K<sub>2</sub>FeP<sub>2</sub>O<sub>6</sub> (space group C2/m) by r2SCAN+U -> electron effective mass 22.00 m_e
ordered SnSe<sub>1.5</sub>S<sub>0.5</sub> (space group R-3m) by r2SCAN+rVV10 -> electron effective mass 0.37 m_e
GaSnON (space group Pca2<sub>1</sub>) by r2SCAN+rVV10 -> electron effective mass 0.74 m_e
Ba<sub>2</sub>AgSi<sub>3</sub> (space group Fddd) by HSE06+SOC -> electron effective mass 0.78 m_e